DFT results

crystal	space group	case	method	result
CoPdNi	C2/m	(100) surface, 15.9 Å film	DFT-PBEsol	work function 4.88 eV
In₂Ir	Fm3̄m, cubic	neutral interstitial Ir, 24-atom simulation cell	LAK	density of states within about 0.4 eV of the Fermi level 0.400 states/eV per atom
BaCaGe	Pnma	-	DFT (LDA)	computed band gap 0.21 eV
ordered Mg₀.₂₅Cd₀.₇₅Te₀.₂₅Se₀.₇₅	P1, triclinic	-	DFT-HSE06	computed band gap 1.60 eV